Computed values

| Formula | Theory | Remark | ΔE (surface-bond-breaking vs lowest-energy intact configuration) [eV] |
|---|---|---|---|
| a 5-atom Ti cluster on monolayer MoS2 | r²SCAN+rVV10 | this method missed its lab check; reactions weren't searched for, so a lower one may exist | -4.21 |
| W_3/α-cristobalite SiO2(101) with 4.9 single Si–OH groups per nm² | r²SCAN+rVV10 | this method missed its lab check; reactions weren't searched for, so a lower one may exist | -2.32 |
| adsorbed tantalum cluster of 4 atoms on clean GaN(10-10) | r²SCAN+rVV10 | this method missed its lab check; reactions weren't searched for, so a lower one may exist | -1.93 |
| cluster of 3 Co atoms on TiN(111) where the next N layer is replaced in full by O | r²SCAN+rVV10 | an idealized termination; this method missed its lab check; reactions weren't searched for, so a lower one may exist | -0.43 |
| Sn_2 cluster on Si(111):H with each top-layer Si atom bonded to one H | r²SCAN+rVV10 | this method missed its lab check; reactions weren't searched for, so a lower one may exist | -1.02 |
| a 2-atom Rh cluster on monolayer MoSe2 | r²SCAN+rVV10 | this method missed its lab check; reactions weren't searched for, so a lower one may exist | -0.89 |
| Co3 cluster on Al(111) | r²SCAN+rVV10 | this method missed its lab check; reactions weren't searched for, so a lower one may exist | -1.26 |
| Mo_3 cluster on the clean distorted cubic TaN(100) surface | PBEsol | a soft, vacancy-free slab, unlike the real crystal; the same calculation in r2SCAN+rVV10 missed its lab check; reactions weren't searched for, so a lower one may exist | -0.25 |
| 1T-PtSe2-monolayer-supported Al4 cluster | r²SCAN+rVV10 | this method missed its lab check; reactions weren't searched for, so a lower one may exist | -3.51 |
| adsorbed ruthenium cluster of 3 atoms on clean RuO2(110) | PBEsol | the slab's magnetism may be an artefact; the same calculation in r2SCAN+rVV10 missed its lab check; reactions weren't searched for, so a lower one may exist | -0.29 |
| a 2-atom Mo cluster on monolayer 1T-HfS2 | r²SCAN+rVV10 | this method missed its lab check; reactions weren't searched for, so a lower one may exist | -0.65 |